DFT results

amorphous InGaZnO4, O atom (bonded to 2 In and 1 Zn; 2.92 Å from the defect) at an O vacancy holding one H (charge +1; as H on metal; the missing O was bonded to 1 Ga and 3 Zn; nearest metals Zn at 1.8 Å, Zn at 1.9 Å, Zn at 2.6 Å, Ga at 3.0 Å and In at 3.4 Å) by r2SCAN meta-GGA (remark: not checked against measurements; a learned potential made the glass; without the cell's charged background, about 0.2 eV higher per unit of positive charge; with the core hole its sign may differ) => initial-state O 1s core-level binding energy shift relative to the O average in the defect-free film -0.35 eV, initial-state O 1s core-level shift (CLS) from the same atom's binding energy in the pristine structure -0.01 eV